DFT results

HfCoVSi2 (I-4m2) by SevenNet-0 (machine-learned potential) (remark: without LO-TO splitting) -> top optical phonon 478 cm⁻¹
ordered Sc0.5Ga0.5N (P3m1, #156), -2% (11-20) biaxial strain by DFT (PBE) (remark: without LO-TO splitting) -> top optical phonon 610 cm⁻¹
Hf3SnS8 (P-4m2, #115) by SevenNet-l3i5 (machine-learned potential) (remark: without LO-TO splitting) -> top optical phonon 353 cm⁻¹
SrAu5 (P6/mmm, #191) by PET-OMat-S (machine-learned potential) (remark: without LO-TO splitting) -> top optical phonon 160 cm⁻¹
HfTa3C4 (Pm-3m), at 2.5 GPa by PET-OMAD-S (machine-learned potential) (remark: without LO-TO splitting) -> top optical phonon 667 cm⁻¹
Ru3Rh (P-6m2, #187), -1% (0001) biaxial strain by PET-MAD-S 1.6 (machine-learned potential) (remark: without LO-TO splitting) -> top optical phonon 239 cm⁻¹
GeSi11 (Pmm2, #25) by r2SCAN meta-GGA (remark: without LO-TO splitting) -> top optical phonon 513 cm⁻¹
KIn2CAs (P4mm, #99) by DFT (PBE) (remark: without LO-TO splitting) -> top optical phonon 332 cm⁻¹